| compound | space group | method | result |
|---|---|---|---|
| Sr2CuP2O8 | C2/m | r²SCAN+U | Cu 3d orbital occupancy per atom 9.2; centroid of the occupied Cu 3d PDOS (E_VBM = 0) -3.33 eV; P 3p orbital occupancy per atom 1.0; centroid of the occupied P 3p PDOS (E_VBM = 0) -4.85 eV; O 2p orbital occupancy per atom 5.1; centroid of the occupied O 2p PDOS (E_VBM = 0) -2.66 eV |
| TlCuGa2Br8 | P-3 | r²SCAN+rVV10 | hole eff. mass (ab plane) 12 m0; m_h* (∥ c) 8.9 m0 |
| C15H9BF2O3 | P-1 | r²SCAN+rVV10 | calculated lowest direct bandgap 2.01 eV |
| Na5UO2(HSO4)(SO4)3·H2O | P-1 | r2SCAN | shear modulus 18.5 GPa; modulus of elasticity in tension 47.4 GPa; Poisson's ratio ν 0.28; mass density 3.31 g/cm³; incompressibility K 33.3 GPa; universal anisotropy factor A_U 1.1 |
| Ba4VN4 | P-1 | r2SCAN | C45 -4.5 GPa; C46 -9.7 GPa; C56 -4.6 GPa |
| IrSi3P3 | P1 | r2SCAN | heat of formation -0.42 eV/atom |
| CsCl-type AlGd | - | r2SCAN | Gd 5d orbital occupancy per atom 2.3; gadolinium 5d band centre (filled states only, Fermi level at zero) -2.21 eV; Gd 4f orbital occupancy per atom 7.0; gadolinium 4f band centre (filled states only, Fermi level at zero) -5.46 eV; Al 3p orbital occupancy per atom 2.0; aluminum 3p band centre (filled states only, Fermi level at zero) -2.13 eV |
| TlCa2PuBr8 | P2/m | r²SCAN+U | ⟨q_Bader⟩(Tl) 0.70 e; ⟨q_Bader⟩(Ca) 1.59 e; ⟨q_Bader⟩(Pu) 1.97 e; ⟨q_Bader⟩(Br) -0.73 e |
| PdBa2Si3 | Fmmm | r2SCAN | heat of formation -0.65 eV/atom |
| GaPd3Ca4 | Pmm2 | r2SCAN | interband imaginary permittivity ε″ at 3 eV 6.1; interband imaginary permittivity ε″ at 5 eV 3.9 |
| Ca2Pd4BiSb3 | P-4m2 | r2SCAN | V/N 23.1 Å^3/atom |
| Os2LuSi2 | I4/mmm | r2SCAN | shear modulus 86.9 GPa; modulus of elasticity in tension 226 GPa; Poisson's ratio ν 0.30; mass density 12.5 g/cm³; incompressibility K 188 GPa; universal anisotropy factor A_U 0.16 |